Calculated properties

DFT (LDA) run on Cu2HgSnSSe3 (Cm), substitutional germanium impurity at the tin site, 1 out of 4 (remark: doubtful: it includes the strain energy of another functional's geometry) finished: ΔE_sub = 0.12 eV
r2SCAN+SOC run on B20 NiSi (P2_13), substitutional vanadium impurity at the silicon site, 1 out of 16 finished: ΔE_sub = -0.33 eV